r2SCAN meta-GGA predicts that ScZn3P3 (P63/mmc) (remark: has imaginary modes) has a most negative phonon frequency of -17 1/cm, a highest lattice vibrational frequency of 420 1/cm and a highest zone-center longitudinal optical phonon frequency of 398 1/cm.

r2SCAN meta-GGA gives AsCaO6V (P-31c) (remark: has imaginary modes) a most negative phonon frequency of -76 1/cm, a highest lattice vibrational frequency of 748 1/cm and a highest zone-center longitudinal optical phonon frequency of 745 1/cm.

r2SCAN meta-GGA gives Au2Ga2S3Se (C2) (remark: has imaginary modes) a most negative phonon frequency of -12 1/cm, a highest lattice vibrational frequency of 387 1/cm and a highest zone-center longitudinal optical phonon frequency of 384 1/cm.

r2SCAN meta-GGA predicts that Ba2F5 (Ibam) (remark: has imaginary modes) has a most negative phonon frequency of -82 1/cm.

r²SCAN+rVV10 gives Hg2InCl (Cmcm) (remark: has imaginary modes) a most negative phonon frequency of -35 1/cm and a highest lattice vibrational frequency of 144 1/cm.

r²SCAN+rVV10 predicts that GeNTe (C2/m) (remark: has imaginary modes) has a most negative phonon frequency of -87 1/cm and a highest lattice vibrational frequency of 2375 1/cm.

r2SCAN meta-GGA gives AgMnO8Se2 (C2/m) (remark: has imaginary modes) a most negative phonon frequency of -93 1/cm.

r2SCAN meta-GGA gives SnNbF6 (C2/m) (remark: has imaginary modes) a most negative phonon frequency of -271 1/cm, a highest lattice vibrational frequency of 619 1/cm and a highest zone-center longitudinal optical phonon frequency of 614 1/cm.

r2SCAN meta-GGA gives cubic antiperovskite AsCa3N (remark: has imaginary modes) a most negative phonon frequency of -54 1/cm, a highest lattice vibrational frequency of 513 1/cm and a highest zone-center longitudinal optical phonon frequency of 475 1/cm.

r2SCAN meta-GGA gives MgO9V3 (C2/c) (remark: has imaginary modes) a most negative phonon frequency of -78 1/cm.

r2SCAN meta-GGA predicts that alpha-molybdenum diboride (remark: has imaginary modes) has a most negative phonon frequency of -119 1/cm and a highest lattice vibrational frequency of 892 1/cm.

r2SCAN meta-GGA gives hexagonal gadolinium trihydride (P-3c1) (remark: has imaginary modes) a most negative phonon frequency of -158 1/cm.